Computed values

## In₃AlO₆ in R3, +1.5% biaxial strain in the (11-20) plane
PBEsol results
remark: doubtful
hole effective mass (harmonic mean over directions): 2.310 m0

## Cd₅S₄Se in Imm2
PBEsol results
hole effective mass (harmonic mean over directions): 0.268 m0

## cubic perovskite lead metastannate, -1% uniaxial strain along [001]
PBEsol results
remark: doubtful
hole effective mass (harmonic mean over directions): 1.408 m0

## ZnCd5Se5Te in Cm
LDA results
remark: doubtful: the gap is so narrow that the bands may be inverted
hole effective mass (harmonic mean over directions): 0.104 m0

## anatase TiO2 in I41/amd, -3% biaxial strain in the (100) plane
optB86b-vdW results
hole effective mass (harmonic mean over directions): 1.417 m0
ΔE vs. the undeformed cell: 22.43 meV per atom
direction-averaged in-plane stress σ_ip (positive for tension): -10.96 GPa
experiment: unstrained TiO2 (anatase, I41/amd): hole mass 0.8 m_e

## BaAlBO₃F₂ in P6̄2c, +1.5% uniaxial strain along [0001], other dimensions held
WC results
remark: doubtful
hole effective mass (harmonic mean over directions): 5.162 m0

## Ga₄AlP₄As in Imm2, +1.6% biaxial strain in the (001) plane, other dimensions held
PBEsol results
hole effective mass (harmonic mean over directions): 0.197 m0
ΔE vs. the undeformed cell: 5.606 meV per atom
direction-averaged in-plane stress σ_ip (positive for tension): 2.785 GPa

## Bi₂ZrWO₈ in C2, +2.4% biaxial strain in the (010) plane, other dimensions held
PBE results
hole effective mass (harmonic mean over directions): 0.816 m0

## YPb₂NbO₆ in Amm2
PBEsol results
hole effective mass (harmonic mean over directions): 0.684 m0

## MgSO4 in Cmcm, +1.8% shear strain between [010] and [100]
PBE results
remark: doubtful
hole effective mass (harmonic mean over directions): 2.268 m0

## SnSi₆C₇ in R3m, +3% uniaxial strain along [11-20], other dimensions held
PBE results
hole effective mass (harmonic mean over directions): 0.609 m0
ΔE vs. the undeformed cell: 12.62 meV per atom
applied uniaxial stress (σ > 0 for tension): 11.69 GPa

## InOH in Fddd, on the lattice of InOF
r2SCAN+D3(BJ)-ATM results
hole effective mass (harmonic mean over directions): 1.320 m0

## yttrium orthotantalate in Cmmm
PBEsol results
hole effective mass (harmonic mean over directions): 2.302 m0

## LiCu4BiO4 in C2, -1% biaxial strain in the (001) plane
PBEsol results
hole effective mass (harmonic mean over directions): 1.547 m0
ΔE vs. the undeformed cell: 0.703 meV per atom
direction-averaged in-plane stress σ_ip (positive for tension): -0.646 GPa

## NaAgCl₂ in P3̄m1
GLLB-SC results
hole effective mass (harmonic mean over directions): 1.433 m0

## K₃SbCl₆ in Fm3̄m
PBEsol results
hole effective mass (harmonic mean over directions): 1.375 m0